First-principles data

monoclinic ZrO2, complex of a F atom occupying an O lattice site and a Cl atom occupying an O lattice site, charge -1, spin 1/2, on the O site with 3 Zr at a mean 2.09 Å and the O site with 3 Zr at a mean 2.09 Å, about C1 symmetry, nucleus: Zr with 7 O at 2.06 to 2.29 Å, 3.26 Å from the atom with the most spin
functional: r²SCAN on HSE06 geometries
remark: hardly checked against measurements for such a metal; this charge is never the stable one; the orbital term is left out, and may be large; the isotropic part lacks core polarization; in a test radical the isotropic part was over 25% off the all-electron value
⁹¹Zr anisotropic hyperfine coupling constant b (A∥ = a + 2b): -2.07 MHz